Within transition-state theory on HSE06-D3(BJ)//r²SCAN+rVV10, bis(ethylcyclopentadienyl)ruthenium adsorbed on a full inhibitor layer of acetylacetone (enol) (bound by Hacac + NH2* → C5H7O2* + NH3; 3.4 per nm²) on a-Si$_3$N$_4$ with 4.3 NH$_2$/nm² and 4.3 NH/nm² (surface cell area 1.16 nm²) (remark: not checked against measurements; one patch of a glass that a learned potential made; the slab has a lower form; with estimated vibrations) is found to have an E$_a$(molecular desorption, 250 °C) in the Arrhenius rate law of 0.65 eV, a log10 of the first-order rate constant for molecular desorption in s⁻¹ at 150 °C of 10.5, a log10 of the first-order rate constant for molecular desorption in s⁻¹ at 250 °C of 12.0 and a log10 of the first-order rate constant for molecular desorption in s⁻¹ at 350 °C of 13.0.
Within transition-state theory on rev-vdW-DF2//r²SCAN+rVV10, HfCl4 adsorbed on a full inhibitor layer of butylphosphonic acid (bound by BuPO3H2 + OH* → PC4H10O3* + H2O; 3.4 per nm²) on amorphous SiO$_2$ with 4.1×10¹⁴ OH/cm² (surface cell area 1.45 nm²) (remark: not checked against measurements; one patch of a glass that a learned potential made; the slab has a lower form; with estimated vibrations) is found to have an E$_a$(molecular desorption, 250 °C) in the Arrhenius rate law of 1.56 eV, a log10 of the first-order rate constant for molecular desorption in s⁻¹ at 150 °C of -1.5, a log10 of the first-order rate constant for molecular desorption in s⁻¹ at 250 °C of 2.1 and a log10 of the first-order rate constant for molecular desorption in s⁻¹ at 350 °C of 4.5.
HfI4 adsorbed on a full inhibitor layer of 3-hexyne (bound by hexyne → C6H9* + ½ H2; 3.4 per nm²), less one molecule per cell, on W (110), bare (surface cell area 1.48 nm²) was studied in transition-state theory on r²SCAN+rVV10 (remark: not checked against measurements; with estimated vibrations), where its E$_a$(molecular desorption, 250 °C) in the Arrhenius rate law equals 0.81 eV, its log10(ν$_{des}$ / s⁻¹) for desorption of the intact molecule at 250 °C equals 18.8, its log10 of the first-order rate constant for molecular desorption in s⁻¹ at 150 °C equals 9.1, its log10 of the first-order rate constant for molecular desorption in s⁻¹ at 250 °C equals 11.0 and its log10 of the first-order rate constant for molecular desorption in s⁻¹ at 350 °C equals 12.2.